Task: estimate the HSE06 result for monoclinic AlB2AsPSb in Cm.
Answer: calculated band gap 0.99 eV

Q: What does SevenNet-0 (machine-learned potential) give for a neutral Ag monovacancy (site 1 of 5) in tetragonal Au-Ag-In compound Au3Ag12In in P4/mmm (32-atom cell, μ_i = μ_i(pure element))?
A: The defect formation energy is 0.57 eV.

Task: estimate the MACE-MPA-0 (machine-learned potential) result for the cubic Ti-Tc-Co-Sn compound TiTcCoSn (1 1 0) surface in F-43m (6.5 Å slab).
Answer: surface energy 1.82 J/m2

Q: What does HSE06 give for a thin (110)-oriented layer of Mg-Pd-Zn compound Mg3PdZn (~9 Å thick, indexed on the ordered crystal's axes, outermost Mg replaced by In)?
A: The calculated band gap is 0.00 eV.